PBEsol predicts that a 6-atom Mn cluster on Ti(0001) (lowest form found, unreacted with the surface) (remark: the same calculation in r2SCAN+rVV10 missed its lab check; includes a change of the slab's own moment; a larger cell may hold a lower, longer shape; the program warned about an electronic state; the slab's magnetism may be an artefact; its magnetic state differs between methods) has a detachment energy of one atom to an isolated adatom of 0.36 eV. r²SCAN+rVV10 predicts that Pd5 cluster on Rh(111) (lowest-energy isomer identified, without surface reaction) (remark: this method missed its lab check; a larger cell may hold a lower, longer shape; the program warned about an electronic state; the slab's magnetism may be an artefact) has a detachment energy of one atom to an isolated adatom of 0.65 eV. rev-vdW-DF2 predicts that a 5-atom antimony cluster adsorbed on the α-cristobalite SiO2(101) surface bearing 2.4 trimethylsiloxy and 2.4 OH groups per nm² (lowest-energy isomer identified, without surface reaction) (remark: the same calculation in r2SCAN+rVV10 missed its lab check; an atom lies within the surface; may include a change of the surface itself; includes the cost of raising sunken adatoms to the surface) has a detachment energy of one atom to an isolated adatom of 1.60 eV. r²SCAN+rVV10 gives a 5-atom Zn cluster on bare NiAl(110) (lowest form found, unreacted with the surface) (remark: this method missed its lab check; a larger cell may hold a lower, longer shape; the flat form isn't level) a detachment energy of one atom to an isolated adatom of 0.42 eV. rev-vdW-DF2 gives a supported Nb_5 cluster on hydroxylated α-Al2O3(0001) at a bridging-OH density of 15.3 nm⁻² (lowest-energy isomer identified, without surface reaction) (remark: the same calculation in r2SCAN+rVV10 missed its lab check; may include a change of the surface itself; rests on an intact structure that is metastable against reacting with the surface) a detachment energy of one atom to an isolated adatom of 4.63 eV. r²SCAN+rVV10 gives a 3-atom Pd cluster on Si(111), with one CH3 on each top Si atom (lowest form found, unreacted with the surface) (remark: this method missed its lab check; may include a change of the surface itself; an atom lies within the surface; includes the cost of raising sunken adatoms to the surface; includes a change of depth between the clusters; rests on an intact structure that is metastable against reacting with the surface) a detachment energy of one atom to an isolated adatom of -4.80 eV. PBEsol predicts that In5 cluster on Ir(111) (lowest-energy isomer identified, without surface reaction) (remark: the same calculation in r2SCAN+rVV10 missed its lab check; a larger cell may hold a lower, longer shape) has a detachment energy of one atom to an isolated adatom of 0.09 eV. PBEsol gives a 6-atom Mn cluster on monolayer MoSe2 (lowest form found, unreacted with the surface) (remark: the same calculation in r2SCAN+rVV10 missed its lab check; rests on an intact structure that is metastable against reacting with the surface; its magnetic state differs between methods) a detachment energy of one atom to an isolated adatom of 1.45 eV, a ΔE of fission into supported clusters of size 4 and 2 of 2.76 eV and a ΔE of fission into supported clusters of size 3 and 3 of 2.61 eV.